Relaxed structures from a DFT study of the gas-phase protolysis MoH2Cp2 + CH3CH2OH → MoH(CH3CH2O)Cp2 + H2

They can include metastable forms and fragments. Learned potentials proposed many of the starting structures.

A free molecule (12 C, 16 H, 1 Mo and 1 O atoms, singlet), relaxed in ωB97X-D3(BJ):
30
pbc="F F F"
Mo -0.275 0.489 -0.255
C 1.711 -2.943 1.525
H 2.449 -2.386 2.124
H 1.377 -3.819 2.106
H 2.219 -3.301 0.615
C 0.535 -2.043 1.159
H 0.014 -1.724 2.089
H -0.215 -2.633 0.586
O 0.988 -0.945 0.425
C -1.337 -0.873 -1.794
H -1.99 -1.697 -1.515
C -1.732 0.496 -1.962
H -2.745 0.884 -1.881
C -0.561 1.22 -2.345
H -0.526 2.271 -2.617
C 0.552 0.306 -2.399
H 1.579 0.54 -2.672
C 0.043 -0.973 -2.085
H 0.646 -1.869 -1.952
C -0.195 2.694 0.086
H -0.239 3.421 -0.721
C 1.014 2.165 0.666
H 2.036 2.377 0.36
C 0.62 1.355 1.755
H 1.291 0.738 2.348
C -0.792 1.331 1.838
H -1.376 0.784 2.575
C -1.316 2.173 0.802
H -2.364 2.417 0.646
H -1.413 -0.458 0.491

The reactants' complex (12 C, 18 H, 1 Mo and 1 O atoms, singlet), relaxed in ωB97X-D3(BJ):
32
pbc="F F F"
Mo 0.556 -0.185 0.954
C 0.734 -2.221 1.925
H 1.25 -2.401 2.866
C 1.303 -2.254 0.609
H 2.345 -2.463 0.374
C 0.265 -2.017 -0.351
H 0.358 -2.016 -1.436
C -0.945 -1.852 0.382
H -1.923 -1.654 -0.051
C -0.66 -1.977 1.768
H -1.387 -1.894 2.574
C 2.662 0.444 0.597
H 3.45 -0.269 0.364
C 2.302 0.891 1.912
H 2.758 0.589 2.852
C 1.275 1.864 1.753
H 0.78 2.403 2.558
C 1 2.01 0.367
H 0.257 2.678 -0.065
C 1.85 1.131 -0.365
H 1.896 1.045 -1.448
H -0.821 0.51 0.294
H -0.398 0.3 2.237
C -2.989 0.6 -2.125
H -3.844 1.27 -2.316
H -2.929 0.432 -1.037
H -3.186 -0.365 -2.617
C -1.694 1.21 -2.648
H -1.782 1.42 -3.727
H -1.505 2.179 -2.147
O -0.578 0.346 -2.503
H -0.4 0.247 -1.55
